Crystal, Space group, Case, Method, Work function Φ [eV]
LuRuB2(101) surface, "Pnma, No. 62", -, DFT (PBEsol), 2.9
Hf3Ru3SnAs2, P-62m, (10-11) surface, r2SCAN meta-GGA, 4.1
ditantalum boride (Ta2B), "I4/m, No. 87", (310) slab, r2SCAN meta-GGA, 4.0
TmFe2Al(0001) surface, "P63/mmc, No. 194", -, r2SCAN meta-GGA, 3.2
Yb5Si3(100) surface, "I4/mcm, No. 140", -, r2SCAN meta-GGA, 2.8
BaMg2, P63/mmc, (11-22) surface, r2SCAN meta-GGA, 2.7
ScIrAl(101) surface, "Pnma, No. 62", -, r2SCAN meta-GGA, 3.7
Pr2MgSi2(211) surface, "P4/mbm, No. 127", -, r2SCAN meta-GGA, 3.3
CeB4, P4/mbm, (211) surface, r²SCAN+rVV10, 3.9
Pd4Si(010) surface, "Cmmm, No. 65", -, r2SCAN meta-GGA, 4.8
Ba3Sn5(110) surface, "Cmcm, No. 63", -, DFT (PBEsol), 3.0
chromium germanium carbide MAX phase(10-10) surface, "P63/mmc, No. 194", -, r2SCAN meta-GGA, 4.4
MgPdAl(013) surface, "Imma, No. 74", -, r2SCAN meta-GGA, 4.1
Pd5Sn2(001) surface, "Pnma, No. 62", -, r2SCAN meta-GGA, 4.5
Ti6C2N, P42/mnm, (211) surface, r2SCAN meta-GGA, 3.4
Ru16SnSi15(211) surface, "Fm-3m, No. 225", -, r2SCAN meta-GGA, 4.7
Tl2AsSe(110) surface, "P4/mmm, No. 123", -, r2SCAN meta-GGA, 4.7
Ga2Ti7O6(111) surface, "C2/m, No. 12", -, r2SCAN meta-GGA, 3.7
Zr2Ni3Si(21-30) surface, "P63/mmc, No. 194", treated as non-magnetic, r2SCAN meta-GGA, 4.0
Ta8B11(151) surface, "Cmcm, No. 63", -, r2SCAN meta-GGA, 4.3
ThNi2Sn2, P4/nmm, "(201) surface, no spin", r2SCAN meta-GGA, 3.9
BaTaS3, P63/mmc, (10-10) surface, r²SCAN+rVV10, 3.0
YMg8Cu4, I4/mmm, (112) surface, r2SCAN meta-GGA, 3.5
TiMo2B2, P4/mbm, (201) surface, r2SCAN meta-GGA, 4.4
Rh2TaGa(331) surface, "Fm-3m, No. 225", -, r2SCAN meta-GGA, 4.8
NdRh3Sb2(11-3) surface, "C2/m, No. 12", -, r2SCAN meta-GGA, 4.2
Zr3Ni4Ge4, Immm, "(121) surface, no spin", r2SCAN meta-GGA, 4.3
Hf2ZnSb3(113) surface, "P-4m2, No. 115", -, r2SCAN meta-GGA, 4.5
YPt2Zn3(11-21) surface, "P6/mmm, No. 191", -, r2SCAN meta-GGA, 4.0
Zr2Co2In(100) surface, "P4/mbm, No. 127", -, r2SCAN meta-GGA, 3.7
La2Al3Si, Pmm2, (110) surface, r2SCAN meta-GGA, 3.6
Pd5SnTe2(001) surface, "I4/mmm, No. 139", -, r2SCAN meta-GGA, 4.5